At the DFT (PBEsol) level, AgAu4Sn3 (Pmm2, No. 25) (-1% uniaxial strain along [001]) shows a DOS near EF (about ±0.2 eV) of 0.384 states/eV per atom.
At the DFT (r2SCAN) level, As2Ti6Zn (P-62m, No. 189) shows a DOS near EF (about ±0.2 eV) of 0.668 states/eV per atom.